- diamond-cubic germanium in Fd-3m, no. 227, substitutional Sn atom paired with a substitutional Bi atom, at the measured lattice, charge +1, atom: Bi with 3 Ge at 2.67 to 2.68 Å and 1 Sn at 2.81 Å, part of the defect: r2SCAN ΔSCF (remark: such values missed their lab check, which had only other elements; one k-point can split like atoms by about 0.3 eV; the frozen core may make Bi's shifts too large) Bi 4f core-level binding energy shift relative to substitutional Bi on the Ge site in charge state +1 -0.09 eV, initial-state contribution to the Bi 4f core-level shift relative to substitutional Bi on the Ge site in charge state +1 -0.09 eV, final-state contribution to the Bi 4f core-level shift relative to Bi on the Ge site in charge state +1 0.00 eV
- Si2N2O in Cmc21, Ni on Si's site, net spin 4 μB at charge 0 and 3 μB at charge -1: HSE06 (remark: the spin is unsure; such values missed their lab check) Franck–Condon relaxation energy in charge state 0 after a vertical transition from charge state -1 0.69 eV, Huang–Rhys S of the final charge state 0 after a vertical transition at the geometry of charge state -1 9.8, effective phonon energy at charge 0, 0/-1 configuration coordinate 56 meV, Franck–Condon relaxation energy in charge state -1 after a vertical transition from charge state 0 0.81 eV, Huang–Rhys S of the final charge state -1 after a vertical transition at the geometry of charge state 0 11, effective phonon energy at charge -1, 0/-1 configuration coordinate 64 meV